reaction 13/3 AlH3(N(CH3)3)(g) + TiBr4(g) → Al3Ti(s) + 4/3 AlBr3(g) + 13/3 N(CH3)3(g) + 13/2 H2(g)
functional: CCSD(T) with measured sublimation enthalpies and rev-vdW-DF2's formation energy of the solid
298 K reaction enthalpy: -0.92 eV

gas-phase reaction GeMe4 + HF → GeMe3F + CH4
functional: r2SCAN-D4//PBE0-D3(BJ)
remark: not checked against measurements; the barrier from the reactants' complex may be much higher
ΔH‡ (298 K), one step, relative to separated reactants: 122.8 kJ/mol

rhodium acetylacetonate complex Rh(acac)2 adsorbed on Rh(211), acac: acetylacetonate
functional: rev-vdW-DF2
remark: this method missed its lab check
E_form using solid Rh and CH4, H2O and H2 gases as references: 8.01 eV

amorphous InGaZnO4, Ga atom (bonded to 4 O; 2.54 Å from the defect) at an O vacancy holding two H (charge +2; as one H on metal and a hydroxyl; the missing O was bonded to 3 In and 1 Ga; nearest metals In at 2.1 Å, In at 2.2 Å, Ga at 2.3 Å, In at 2.4 Å and Ga at 3.4 Å)
functional: r²SCAN
remark: not checked against measurements; a learned potential made the glass; without the cell's charged background, about 0.2 eV higher per unit of positive charge; with the core hole its sign may differ
Ga 1s binding energy shift in the initial-state approximation, relative to the Ga mean in the pristine film: 0.25 eV
Ga 1s binding energy shift in the initial-state approximation, relative to the same atom without the defect: 0.34 eV

silicon, S-Ni pair (S_Si–Ni_i), spin-polarized, total moment 0 μB at charge state +2 and 1 μB at charge state +1
functional: HSE06
total mass-weighted distortion ΔQ (+2/+1): 1.66 amu^½ Å
maximum ionic displacement between the +2 and +1 charge states: 0.21 Å

m-hafnia, Se at the O position, at the O site with 4 Hf neighbors (average distance 2.20 Å), spin moment 0 μB in the +6 charge state and 1 μB in the +5 charge state, with the +6 charge state in a metastable structure
functional: HSE06
remark: it has rearranged away from the named sites; one charge is never the lowest (negative U); an unsure charge correction
E(6+/5+) - E_VBM: 0.59 eV
E_CBM - E(6+/5+): 5.13 eV

the aqueous reaction NH3 + SiF(OH)2(OSiH3) → SiF(OH)2(NH2) + SiH3(OH), undissociated molecules at 1 mol/L in pure water, no explicit solvent
functional: ωB97M-V/C-PCM//B3LYP-D4
remark: checked against only a few measurements
reaction free energy at 25 °C: 50.4 kJ/mol

β-gallium(III) oxide, Sn at the Ga position, Wyckoff letter i, multiplicity 4, bonded to 6 O, mean bond length 2.00 Å
functional: HSE06 + a hydrogenic model with r2SCAN's band mass
remark: the host's gap may be too narrow; this method missed its lab check
E(+/0) - E_VBM: 4.19 eV
E_CBM - E(+/0): 0.03 eV
lab value: Ga2O3 (β, C2/m): defect level below the conduction band 10 meV (for Sn, donor, activation energy)

clean (0001) facet of α-phase Al2O3, ordered monolayer of the thiol C2H6S (R-SH → RS* + H*, R = ethyl, H* on a surface anion), areal density 3.41 nm⁻², 2-molecule supercell
functional: rev-vdW-DF2
remark: this kind of calculation missed its lab check
coating thickness t (highest atom of the surface before coating to highest atom of the monolayer, H ignored): 3.8 Å

Al,Ga-codoped polar orthorhombic (Pca2_1) Hf0.5Zr0.5O2 with Al on 6.25% and Ga on 6.25% of the cation sites and compensating vacancies on 3.12% of the O sites, mechanically free, single Hf14Zr14Al2Ga2O62 SQS, monodomain, long axis as 1, polarization as 3, sign of P taken from the fluorite reference
functional: PBEsol
remark: not checked against measurements; the polar phase is strongly distorted
elastic stiffness constant C11: 301 GPa
elastic stiffness constant C22: 350 GPa
elastic stiffness constant C33: 351 GPa
elastic stiffness constant C23: 124 GPa
elastic stiffness constant C13: 91 GPa
elastic stiffness constant C12: 120 GPa

polar orthorhombic (Pca21) HfO2 with Sn on 12.5% of the cation sites, stress-free, one quasi-random Hf28Sn4O64 cell, uniform polarization reversal with oxygen crossing the cation planes, through Pbcm
functional: LDA
remark: not checked against measurements
polarization reversal barrier: 161.4 meV per formula unit
end-point energy difference of the switching path (final minus initial) at fixed dopant arrangement: 0.2 meV per formula unit
P_s = ΔP/2 along the c axis: 70.0 μC/cm2

isolated Mn⁰–Rb⁰ atom pair, lowest-lying electronic state obtained
functional: scalar-relativistic r2SCAN
HOMO level at 2 Å separation: -2.79 eV
HOMO level at 2.2 Å separation: -2.52 eV
HOMO level at 2.4 Å separation: -2.22 eV
HOMO level at 2.6 Å separation: -1.98 eV
HOMO level at 2.8 Å separation: -1.82 eV
HOMO level at 3 Å separation: -1.70 eV

CaMgSi2O6 in non-crystalline form, reaction Si-O + H2O → Si-OH + H-O of one molecule with one Si-O bond, at a 1.62 Å scissile bond chosen as representative, where the attacked silicon has 4 O ligands and the leaving oxygen binds 1 Si and 2 Ca at 94° and 108° to the bond
functional: rev-vdW-DF2 on r2SCAN+rVV10 geometries
remark: barely checked against measurements; a learned potential made the glass; other bonds change too; probably about 0.2 eV too low, to judge by coupled cluster on molecules; the search is unsure in glasses with a metal; the highest of 2 saddles; a higher saddle may lie on the way
transition-state energy relative to the gas-phase molecule and pristine glass: 1.24 eV

Mg-doped wurtzite ZnO with Mg on 33.3% of cation sites, zero stress, one Zn32Mg16O48 special quasirandom structure (SQS)
functional: HSE06
remark: the same calculation in r2SCAN+rVV10 missed its lab check
in-plane optical dielectric constant (perpendicular to c): 3.33
ion-clamped dielectric constant parallel to c: 3.39

a-SiO2 surface at a coverage of 4.1 OH/nm², band of the antisymmetric N-C stretch of CH3 bonded to N (mixed with the rock of CH3 bonded to N; one mode per cell) at the reacting site after the step O-H* + SiMe3(NMe2) → O-SiMe2(NMe2)* + CH4, cell area 1.5 nm²
functional: r2SCAN+rVV10
remark: one small patch, and a learned potential made the glass; the product may have lower forms
avg. bond length (stretching bonds): 1.473 Å

H_i in a-In-Ga-Zn-O (In:Ga:Zn = 1:1:4)
functional: r²SCAN
remark: a learned potential made the glass; not checked against measurements; the RPA puts such levels lower in energy; some of its traps are shallow in r2SCAN, and may ionise in a larger cell
σ[ε(+1/-1)], site-to-site: 0.20 eV
σ of ε(+1/-1) over sites, after any downhill hop at each charge: 0.22 eV